DFT results

According to HSE06, Al₃GaN₂As₂ (P3m1) has a calculated band gap of 0.00 eV.

At the PBEsol level, Au₅Ca (F-43m) shows an electron-phonon coupling constant λ of 0.413 and an electron mean free path at 300 K of 8.382 nm.

According to r2SCAN, BiTi₃ (Pm-3n) has an atomic volume of 18.5 Å³ per atom.

According to LDA, TaMoSSe3 (P3m1) (remark: doubtful: it includes the strain energy of another functional's geometry) has an E_f of -0.87 eV atom⁻¹.

According to r2SCAN, TaNb₂TiC₄ (Pmm2) has an E_f of -0.83 eV atom⁻¹.

According to r²SCAN0, Ga₂In₂AsP₃ (R3m) (at 0.5 GPa) has a calculated direct band gap of 1.648 eV.

At the rVV10 level, PtSnHfS₆ (P3m1) (remark: without LO-TO splitting) shows a highest phonon wavenumber at q = 0 (without LO–TO splitting) of 339 cm^-1.

At the HSE06 level, InTi₂LaC (P4/mmm) (remark: doubtful: the cells may be in different spin or electronic states, so their differences needn't come from the stated change; without LO-TO splitting) shows a highest phonon wavenumber at q = 0 (without LO–TO splitting) of 455 cm^-1.